DFT results

compound, case, method, remark, defect relaxation volume in charge state -2 at E_F = E_VBM [Å³], "relaxation volume of the defect with charge -2, electron chemical potential at the CBM [Å³]", "rate of change of the formation energy with equibiaxial tensile strain in (001), charge -2, Fermi level at the top of the valence band [meV/%]", "dE^f/dε under [100] uniaxial tension, charge state -2, E_F = E_V [meV/%]"
baddeleyite (ZrO2), "Ge–Mg defect pair (Ge_Zr–Mg_Zr), in its lowest form at each charge", DFT (r2SCAN), not checked against measurements, 0.1, -0.1, 127, -78